Simulation summary

| compound | system | functional | closest bonding distance of adsorbate F to surface Cu [angstrom] |
|---|---|---|---|
| XeF₂ on clean Cu(100) | coverage 0.99 per nm², reacted: split into Xe (on Cu) and 2 × F (on Cu), 2 Xe-F bonds opened | vdW-DF2 | 2.00 |